PBEsol ΔSCF on r²SCAN+rVV10 geometries run on pristine Mo(110), surface Mo atom (bonded to 10 Mo, and to Si and Cl of the adsorbate; 0.1 Å above the adsorbate-free surface's top heavy atom) beside reacted SiH2Cl2 (split into SiH2 (on Mo) and 2 × Cl (on Mo)), adsorbate coverage of 0.89 per nm² (remark: its lab check passed, but had no case like this; other products may be lower) finished: BE(Mo 3d5/2) relative to the Fermi edge with single-line experimental calibration = 227.68 eV, EB(Mo 3d5/2) − EB(substrate Mo 3d5/2) = -0.21 eV